At the hybrid DFT (HSE06) level, an O vacancy near the interface of nitrided SiO2 on the polar faces of 4H-SiC (0.4 Å into the amorphous SiO2 from interface 1, the Si face, (0001), of 4H-SiC against nitrided SiO2, total charge 0, reaction: Si-Si + NH3 → Si-NH2 + H-Si) (remark: one path at one site in one model; an end point may not be fully relaxed; may include a change elsewhere in the stack; more than one step, with one saddle converged; the path dips below its start; not checked against measurements) shows a forward barrier of 0.63 eV.

According to hybrid DFT (HSE06), an O vacancy near the SiO2/strained-Si0.75Ge0.25(001) interface, strain set by Si (5.7 Å into the amorphous SiO2 from interface 1, total charge 0, reaction: Si-Si + a free H atom → Si• + H-Si, or a bridge of H) (remark: one path at one site in one model; may include a change elsewhere in the stack; not checked against measurements) has a forward barrier of 0.04 eV, a reverse barrier of 1.78 eV and a reaction energy (final less initial state) of -1.74 eV.

According to DFT (r2SCAN), a Ga dangling bond (backed by three As) near the interface of Al2O3 on In0.5Ga0.5As(110) (1.2 Å into the In0.5Ga0.5As from interface 1, the upper (110) face of In0.5Ga0.5As against Al2O3, total charge 0, reaction: Ga• + H2O → Ga-OH + H) (remark: one path at one site in one model; the released atom ends up bonded, not free; a carrier stays in the bands, so the reacting atoms have another charge; not checked against measurements) has a forward barrier of 0.28 eV, a reverse barrier of 1.07 eV and a reaction energy (final less initial state) of -0.79 eV.

At the r2SCAN+rVV10 level, a Ge dangling bond bonded to two Si atoms and one Ge atom near the interface between SiO2 and fully relaxed Si0.25Ge0.75(001) (1.4 Å into the Si0.25Ge0.75 from interface 1, total charge 0, reaction: Ge• + NH3 → Ge-NH2 + H) (remark: one path at one site in one model; the released atom ends up bonded, not free; an end point may not be fully relaxed; the path dips below its start; not checked against measurements) shows a forward barrier of 1.55 eV.

According to hybrid DFT (HSE06), an O vacancy near the interface of SiO2 on polar GaN surfaces (1.8 Å into the amorphous SiO2 from interface 2, the N face, (000-1), of GaN against SiO2, total charge +1, reaction: H in the O vacancy → the vacancy + H on a nearby anion) (remark: one path at one site in one model; not checked against measurements) has a forward barrier of 1.38 eV, a reverse barrier of 0.98 eV and a reaction energy (final less initial state) of 0.40 eV.

At the DFT (r2SCAN) level, a regular Hf-O bond near the interface of crystalline monoclinic HfO2(001) on amorphous SiO2 (0.3 Å into the monoclinic HfO2 from interface 1, total charge 0, reaction: Hf-O + H2S → Hf-SH + H-O) (remark: one path at one site in one model; not checked against measurements) shows a forward barrier of 0.69 eV, a reverse barrier of 0.47 eV and a reaction energy (final less initial state) of 0.21 eV.

At the r2SCAN+rVV10 level, a regular Si-O bond adjacent to the HfSiO4/Si(001) interface (0.1 Å into the Si from interface 1, the upper (001) face of Si against HfSiO4, total charge 0, reaction: Si-O + H2 → Si-H + H-O) (remark: one path at one site in one model; not checked against measurements) shows a forward barrier of 2.18 eV, a reverse barrier of 1.04 eV and a reaction energy (final less initial state) of 1.14 eV.

At the r2SCAN+rVV10 level, a Si•(Si₂Ge) dangling bond near the HfO2/SiO2/Si0.75Ge0.25(001) interface with the Si0.75Ge0.25 held to the Si in-plane lattice (0.4 Å into the Si0.75Ge0.25 from interface 1, the upper (001) face of Si0.75Ge0.25 against SiO2, total charge 0, reaction: Si-H + H′2 → Si-H′ + HH′) (remark: one path at one site in one model; more than one step, with one saddle converged; the same calculation in HSE06 missed its lab check) shows a forward barrier of 2.73 eV and a reverse barrier of 2.39 eV.

According to DFT (r2SCAN), an N vacancy near the interface of SiO2 on polar Al0.25Ga0.75N surfaces (0.7 Å into the Al0.25Ga0.75N from interface 2, the N face, (000-1), of Al0.25Ga0.75N against SiO2, total charge +1, reaction: among the atoms of the N vacancy + H2, a step that breaks Al-H, Ga-H, Ga-H and Si-H and forms Al-H, Ga-H, Ga-H and Si-H) (remark: one path at one site in one model; a more direct path may be much lower; not checked against measurements) has a forward barrier of 2.78 eV and a reverse barrier of 2.78 eV.

At the hybrid DFT (HSE06) level, a regular Si–N bond near the nitrided SiO2/Si(001) interface (1.5 Å into the amorphous SiO2 from interface 1, total charge 0, reaction: Si-N + HCl → Si-Cl + H-N) (remark: one path at one site in one model; may include a change elsewhere in the stack; not checked against measurements) shows a forward barrier of 2.82 eV, a reverse barrier of 2.36 eV and a reaction energy (final less initial state) of 0.47 eV.

At the DFT (r2SCAN) level, near-interface oxygen vacancy in a-ZrO2/a-Al2O3 (0.1 Å into the amorphous Al2O3 from interface 1, total charge +2, reaction: H in the O vacancy + H on a nearby anion → the vacancy + H2) (remark: one path at one site in one model; may include a change elsewhere in the stack; not checked against measurements) shows a forward barrier of 0.22 eV, a reverse barrier of 1.22 eV and a reaction energy (final less initial state) of -1.00 eV.

At the RPBE level, threefold-coordinated Ge atom bonded to two Ge and one O, close to the HfO2/Ge(001) interface (0.4 Å into the Ge from interface 2, the lower (001) face of Ge against HfO2, total charge 0, reaction: Ge-H + H′2 → Ge-H′ + HH′) (remark: one path at one site in one model; an end point may not be fully relaxed; more than one step, with one saddle converged; the path dips below its start; not checked against measurements) shows a forward barrier of 0.51 eV.

At the HISS level, an O vacancy near the interface of Si4O5N2 on Si(001) (1.3 Å into the Si from interface 2, total charge +1, reaction: Si-H-Si → Si-Si + H on a nearby anion) (remark: one path at one site in one model; not checked against measurements) shows a forward barrier of 1.56 eV.

According to DFT (r2SCAN), the •Ga≡N3 defect near the HfO2/GaN(0001) interface (0.7 Å into the GaN from interface 1, the Ga face, (0001), of GaN against HfO2, total charge 0, reaction: Ga-H + HF → Ga-F + H2) (remark: one path at one site in one model; not checked against measurements) has a forward barrier of 0.65 eV, a reverse barrier of 1.14 eV and a reaction energy (final less initial state) of -0.49 eV.

At the RPBE level, an As dangling bond (backed by three Ga) near the interface of HfO2 on GaAs(110) (1.2 Å into the GaAs from interface 2, the lower (110) face of GaAs against HfO2, total charge 0, reaction: As• + NH3 → As-NH2 + H) (remark: one path at one site in one model; the released atom ends up bonded, not free; more than one step, with one saddle converged; not checked against measurements) shows a forward barrier of 2.05 eV.

According to DFT (r2SCAN), near-interface oxygen vacancy in a-Hf0.5Zr0.5O2/a-SiO2 (1.9 Å into the amorphous Hf0.5Zr0.5O2 from interface 1, total charge +1, reaction: H in the O vacancy → the vacancy + H on a nearby anion) (remark: one path at one site in one model; not checked against measurements) has a forward barrier of 2.83 eV.